DFT results

compound	symmetry	case	functional	remark	result
trigonal Co2Ge2ScZn	P-3m1	(11-20) surface plane, 7.9-Å-thick slab	DFT (r2SCAN)	-	DOS within ~0.2 eV of EF 0.742 states/eV per atom
rhombohedral Co3Cu4	R3m	(11-20) surface plane, 3.7-Å-thick slab	DFT-PBEsol	doubtful	electron spin polarization in an energy window around EF -58.56 %
Ir8Pt	C2/m	-	MACE-MPA-0 (machine-learned potential)	-	cell volume per atom 14.4 Å3/atom
cubic F6Rb2Si	Fm-3m	(110) surface plane, 11.9-Å-thick slab	PBEsol+D3(BJ)	-	conduction band minimum below the vacuum level 1.34 eV